formula; symmetry; method; remark; formation energy per atom [eV per atom]
Hg3ZnSTe3; R3m; MS0; doubtful: it includes the strain energy of another functional's geometry; -0.27
V2MoO8; Cmm2; PBEsol; -; -2.20
Zr2MnIn; P4/mmm; r2SCAN; -; -0.16
Hf2ZrNbO8; P-42m; LDA; doubtful: it includes the strain energy of another functional's geometry; -3.57
CrZnO2; R-3m; mBEEF; doubtful: it includes the strain energy of another functional's geometry; -1.69
Ti2PBi; P63/mmc; MS2; -; -0.78
In7NAs6; R3m; vdW-DF; doubtful: it includes the strain energy of another functional's geometry; -0.09
ordered Sn0.875Si0.125; Cm; r²SCAN-L; doubtful: it includes the strain energy of another functional's geometry; 0.08
BaCaZr2O6; Amm2; SCAN; -; -3.61
TaW2Pb; Ama2; AM05; doubtful: it includes the strain energy of another functional's geometry; 0.53
NbNi2Si; Fm-3m; vdW-DF2; -; -0.18
LaIr2Zn2; I4/mmm; MACE-MPA-0 (machine-learned potential); -; -0.46